Computed values

Formula, Space group, System, Theory, Remark, Result
Rh3Cu5, R-3m, -, r2SCAN, the magnetic order is undecided, total magnetic moment per atom 0.12 Bohr magnetons per atom
Lu4MnS7, No. 8, -, HSE06, -, calculated Eg^dir 2.08 eV
Zr4Fe2N, Fd-3m, (100) surface, r2SCAN, -, E_surf 2.21 J m-2
Mn5Si3O12, C2/c, -, HSE06, -, calculated Eg^dir 2.76 eV
Sc4C3, I-43d, interstitial Co, r2SCAN, with the framework broken, single-atom cobalt binding energy in the host -3.13 eV
Sc2GaTe, Cmcm, -, r2SCAN+rVV10, -, enthalpy of formation -1.04 eV atom⁻¹
Al4SnO7, No. 31, -, r2SCAN+rVV10, -, total magnetic moment per atom 0.00 Bohr magnetons per atom
As4Se2S3, C2/c, -, r2SCAN+D4, -, total magnetic moment per atom 0.00 Bohr magnetons per atom
anti-K2NiF4-type Ba4Bi2O(001) surface, -, -, "HSE06, as a correction to r2SCAN+rVV10", the crystal distorts in a learned potential, ionization energy of the lowest-energy surface (HSE06) 3.67 eV; electron affinity χ calculated with HSE06 2.61 eV
HgZn15Ti16O48, No. 146, -, r2SCANh, -, volume 10.3 A^3/atom
Na7Ti16O32, Pm, -, r2SCAN, -, area-weighted mean surface energy from the Wulff construction 0.97 J m-2; fraction of the Wulff shape covered by the predominant {hkl} family 27 %; flatness of the equilibrium crystal shape 1.02; elongation of the equilibrium morphology 1.35; degree of sphericity of the equilibrium crystal habit 0.91; energy of formation of a 5 nm nanocrystal -2.976 eV atom⁻¹
Y2ZrCo2, Immm, (114) surface, r2SCAN, -, vacuum work function 3.17 eV